Computed values

## gaseous MnOF, name: fluorooxomanganese
ωB97X-D3(BJ) results
zero-point energy: 0.089 eV

## gaseous TaH5, name: tantalum pentahydride
ωB97X-D3(BJ) results
zero-point energy: 0.873 eV
lowest harmonic wavenumber: 273 cm-1
highest harmonic wavenumber: 1986 cm-1

## gaseous Sb(CF3)3⁺, doublet, cation of: tris(trifluoromethyl)antimony
ωB97X-D3(BJ) results
zero-point energy: 1.143 eV

## gaseous SnH2(NH2)2⁺, doublet, cation of: diamidodihydridotin
ωB97X-D3(BJ) results
zero-point energy: 1.755 eV